{"compound": "N7OTi8", "space_group": "Fm-3m, cubic", "method": "r2SCAN meta-GGA", "N(E_F) [per eV per atom]": 0.39}
{"compound": "CrF6Hf", "space_group": "I4/mmm, tetragonal", "method": "r²SCAN+U", "largest sphere-integrated spin magnetic moment [μB]": 3.17}
{"compound": "Cl8Na2PbRe", "space_group": "P2/m, monoclinic", "method": "r²SCAN+rVV10", "energy separation to the next valence band of the same spin [eV]": 0.07}
{"compound": "Hf2Pt4Sb4Zr", "space_group": "I-42m, tetragonal", "method": "r²SCAN + SOC", "valence-band split-off energy [eV]": 0.54, "spin-splitting energy ΔE (VB) [meV]": 7, "spin-splitting parameter α of the valence band [eV Å]": 0.25, "conduction band spin-splitting energy [meV]": 17, "coefficient α of the linear-in-k spin splitting in the conduction band [eV Å]": 0.43}
{"compound": "ThV2Al20", "space_group": "Fd-3m", "method": "r2SCAN meta-GGA", "theoretical VBM–CBM gap [eV]": 0.0}
{"compound": "Rh3Si2Y", "space_group": "P6/mmm, hexagonal", "method": "r2SCAN meta-GGA", "C11 [GPa]": 328, "C12 [GPa]": 86.3, "C13 [GPa]": 129, "C33 [GPa]": 389, "C44 [GPa]": 99.4}
{"compound": "Ba2H7Re", "space_group": "Fmm2, orthorhombic", "method": "r2SCAN meta-GGA", "density-of-states mass of conduction electrons [m₀]": 1.3, "electron effective density of states (Nc) at room temperature [per cm³]": 3.7e+19, "spacing of the two lowest CBs [eV]": 0.16, "effective mass (holes) [m₀]": 3.6, "density of states effective mass of holes [m₀]": 5.4, "N_V (300 K) [per cm³]": 3.1e+20}
{"compound": "orthorhombic O4PV", "space_group": "Cmcm, orthorhombic", "method": "r²SCAN+U", "avg. spin mag. moment per V (own + induced) [μB]": 2}
{"compound": "Ga2Nb", "space_group": "I41/amd, tetragonal", "method": "r2SCAN meta-GGA", "ratio of absorption cross-section to particle volume for a small sphere suspended in water at wavelengths of 400 to 700 nm [μm²/μm³]": 13, "ratio of absorption cross-section to particle volume for a small sphere suspended in water at wavelengths of 700 to 1350 nm [μm²/μm³]": 3.2}
{"compound": "Br4CuLa", "space_group": "C2/c, monoclinic", "method": "r²SCAN + SOC", "r²SCAN bandgap including SOC [eV]": 2.34}
{"compound": "LiNp2Te6Tl3", "space_group": "C2/m, monoclinic", "method": "r²SCAN+rVV10", "density-of-states mass of conduction electrons [m₀]": 13, "electron effective density of states (Nc) at room temperature [per cm³]": 1.1e+21, "energy of the next same-spin conduction band above the lowest conduction band [eV]": 0.00, "effective mass (holes) [m₀]": 1.0, "density of states effective mass of holes [m₀]": 1.4, "N_V (300 K) [per cm³]": 4e+19}
{"compound": "C2H6MnO6S", "space_group": "Fddd, orthorhombic", "method": "r²SCAN+U+rVV10", "bulk modulus K [GPa]": 39}